First-principles data

r2SCAN+U, at 300 K with vibrations gives Mo3ReO12 (P1, triclinic) a V(300 K) from r2SCAN+U including phonons of 13.70 Å^3/atom.